DFT results

Crystal, System, Method, Remark, Reaction energy (electronic) [eV], Gibbs free energy of reaction at 200 °C and 1 bar partial pressure of each gas [eV], Gibbs free energy of reaction at 300 °C and 1 bar partial pressure of each gas [eV], Gibbs free energy of reaction at 400 °C and 1 bar partial pressure of each gas [eV]
the reaction Ir(acac)3(g) + 9 HCOOH(g) → Ir(s) + 24 CO(g) + 39/2 H2(g), acac: acetylacetonate, optB88-vdW//rev-vdW-DF2, "this method missed its lab check, putting depositions too far uphill", 29.33, 1.53, -3.16, -7.87
reaction Mo((CH3)3CN)2(N(CH3)2)2(g) + 12 H2O(g) → Mo(s) + 12 CO(g) + 27 H2(g) + 2 N2(g), -, rev-vdW-DF2, "this method missed its lab check, putting depositions too far uphill", 25.87, 2.66, -0.96, -4.63
net reaction Rh(CH2CHCH2)3(g) + 9HCOOH(g) = Rh(s) + 18CO(g) + (33/2)H2(g), -, rev-vdW-DF2, "this method missed its lab check, putting depositions too far uphill", 21.38, 1.24, -2.10, -5.47
the reaction Ru(acac)3(g) + 3 chd(g) → Ru(s) + 9/2 cyclo[CH2CH2CH2CH2CHCH](g) + 6 CO(g), "acac: acetylacetonate, chd: 1,3-cyclohexadiene", optB88-vdW//rev-vdW-DF2, "this method missed its lab check, putting depositions too far uphill", 3.32, -1.59, -2.53, -3.46